Simulation summary

## a rearranged form of hydroxylated tetragonal SrTiO3(001), SrO-ended, with OH that bridge two Sr and lattice OH, after replacing 1.7 OH per nm² by Br, 1.21 nm² cell
r2SCAN+rVV10 results
remark: from a provisional projection
mean Br-Sr ICOHP (added Br bonded to 2 Sr): -0.96 eV
mean Br-Sr bond order ICOBI (added Br bonded to 2 Sr): 0.16